First-principles data

Q: What does rev-vdW-DF2 give for SiH2Cl2 adsorbed on Mo(110) (remark: some starts fell apart, so it may be short-lived)?
A: The closest Si(ads)–Mo(surf) contact is 2.50 Å, the closest H(ads)–Mo(surf) contact is 1.82 Å, the closest Cl(ads)–Mo(surf) contact is 2.57 Å, the maximum Cl-Si bond length within the adsorbate is 2.30 Å and the d(Si–H) in the adsorbate is 1.74 Å.

Task: estimate the rev-vdW-DF2 result for SiBrI2 adsorbed on the Si-terminated Mo3Si(110) surface.
Answer: closest Si(ads)–Mo(surf) contact 2.47 Å, closest I(ads)–Mo(surf) contact 2.96 Å, d(Br–Si) in the adsorbate 2.27 Å and d(Si–I) in the adsorbate 2.68 Å

Task: estimate the rev-vdW-DF2 result for c-CH(SiCl)CHCHCHCH adsorbed on the Si-terminated h-MoSi2(10-11) surface.
Answer: closest Si(ads)–Mo(surf) contact 2.45 Å, shortest adsorbate-surface Si-Si bond length 2.46 Å, closest C(ads)–Si(surf) contact 1.94 Å, d(Cl–Si) in the adsorbate 2.12 Å, d(Si–C) in the adsorbate 1.94 Å and longest C-C bond length in the adsorbate 1.56 Å

Task: estimate the rev-vdW-DF2 result for SiH2Cl2 adsorbed on the Si-terminated Mo5Si3(110) surface.
Answer: closest Si(ads)–Mo(surf) contact 2.52 Å, closest H(ads)–Mo(surf) contact 1.79 Å, d(Cl–Si) in the adsorbate 2.08 Å and d(Si–H) in the adsorbate 1.70 Å